pyrochlore Y2Mo2O7, at 10 GPa by DFT-r2SCAN -> lattice constant a 10.12 Å, density 6.173 g/cm³, mean distance to the nearest neighbour 2.053 Å, shortest distance from O to its first shell of neighbours 2.002 Å, longest distance from O to its first shell of neighbours 2.191 Å, change in volume -4.444 % [experiment: Y2Mo2O7 (pyrochlore, Fd-3m) at ambient pressure: a = 10.2 Å (polycrystal, approximate)]
AlB3N3As (P-6m2, hexagonal) by r2SCAN+rVV10 -> lattice constant a 3.153 Å, lattice constant c 13.59 Å, density 2.503 g/cm³, mean distance to the nearest neighbour 1.820 Å